First-principles data

formula  space group  functional  magnetization M [μB/atom]
V2Se5  Pmmn  DFT (PBEsol)  0.12